DFT results

Crystal  Case  Method  Remark  Bader charge of O (ground state) [e]  Bader charge of O (with the core hole, counting its charge) [e]  Adsorbate's gain of Bader electrons with the core hole (which overstates the charge transfer)
CH3-terminated amorphous SiO2 (4.1 Si-CH3 nm⁻²)  O atom (in a molecule with no bond to the surface; bonded to H and C; donating an H bond to O) of intact adsorbed hexafluoroacetylacetone (enol), coverage 0.69 per nm²  r2SCAN on r2SCAN+rVV10 geometries  one small patch, and a learned potential made the glass; at best metastable, as a reacted form is lower  -1.19  -0.76  0.07